First-principles data

## Ga₃Ge₂O₁₄Pb₃Sb (space group P321), conduction electrons
HSE06+SOC results
Seebeck coefficient (1e+18 cm⁻³ doping, 900 K): -561 μV/K
Seebeck coefficient (1e+19 cm⁻³ doping, 900 K): -364 μV/K
Seebeck coefficient (1e+20 cm⁻³ doping, 900 K): -178 μV/K